Calculations on CdMg3RbP3 in Pmm2 with mBEEF (remark: doubtful) yield a harmonic mean of the directional hole effective masses of 0.994 m0.

With PBEsol, we obtain for YTlGeBr6 in P312 a harmonic mean of the directional hole effective masses of 1.715 m0, a G_Hill of 5.66 GPa, a VRH Young's modulus of 15.16 GPa, an elastic stiffness c11 of 31.66 GPa and an elastic stiffness c12 of 19.13 GPa.

With LDA, we obtain for a 2D sheet of orange mercury diiodide in I4_1/amd (1 ML) a harmonic mean of the directional hole effective masses of 0.754 m0.

With r2SCAN, we obtain for MgIn2S2Te2 in C2 (remark: doubtful) a harmonic mean of the directional hole effective masses of 0.428 m0.

With r²SCAN+D3(BJ), we obtain for a 2D sheet of InGeTe3 in P-31m (number of layers: 4) (remark: doubtful) a harmonic mean of the directional hole effective masses of 0.258 m0.

With vdW-DF-cx, we obtain for VCsN2 in Fd-3m (remark: doubtful) a harmonic mean of the directional hole effective masses of 0.259 m0.

With PBEsol, we obtain for ZrCu2S3 in C2/m (remark: doubtful) a harmonic mean of the directional hole effective masses of 0.655 m0.

With PBEsol, we obtain for BiBa2KO5 in Immm (remark: doubtful) a harmonic mean of the directional hole effective masses of 1.766 m0.

With vdW-DF-cx, we obtain for a 2D sheet of TaNaBr6 in C2/m (number of layers: 2) a harmonic mean of the directional hole effective masses of 2.351 m0.

With HSE06, we obtain for Hf3Cd2MgN6 in P31m a harmonic mean of the directional hole effective masses of 0.451 m0 and an excess enthalpy over a mechanical mixture of P3m1 MgHfN2 and P3m1 CdHfN2 of 0.027 meV per atom.

With r²SCAN+rVV10, we obtain for Bi4Sb2Se4Te5 in Cm a harmonic mean of the directional hole effective masses of 0.241 m0.

Calculations on Sn2SeSC2N2F2 in Pmn2_1 with r²SCAN+rVV10 (remark: doubtful) yield a harmonic mean of the directional hole effective masses of 1.115 m0.